DFT results

r2SCAN run on LiCaSeI (P6₃mc, No. 186) finished: shear modulus = 11 GPa, tensile modulus = 28 GPa
r2SCAN run on CuGe₂O₅ (Pmma, No. 51) finished: formation energy from the elements = -1.49 eV per atom
r2SCAN run on ThOs4B4 (P42/n) finished: V/N = 12.8 Å^3/atom
r2SCAN run on ScTa6Ge (P-1) finished: D_calc = 13.54 g/cm³, formation energy ΔEcp relative to the most competing phases = 39 meV/atom, cohesive energy (E_coh) = 7.17 eV per atom, electronic density of states at the Fermi level N(EF) = 1.00 per eV per atom